Relaxed structures from a DFT study of the gas-phase oxidative addition Ni(CO)3 + SiHCl3 → NiH(SiCl3)(CO)3

They can include metastable forms and fragments. Learned potentials proposed many of the starting structures.

A free molecule (3 C, 3 Cl, 1 H, 1 Ni, 3 O and 1 Si atoms, singlet), relaxed in ωB97X-D3(BJ):
12
pbc="F F F"
Ni 0.004 0.482 -0.502
C 0.921 1.487 -1.752
O 1.508 2.091 -2.51
C -1.229 -0.55 -1.404
O -1.99 -1.176 -1.963
C -0.77 1.646 0.701
O -1.249 2.366 1.433
Cl 1.532 -0.587 2.701
Si 0.419 -1.117 1.071
Cl 1.033 -2.953 0.418
Cl -1.463 -1.454 1.833
H 1.282 -0.236 -0.026
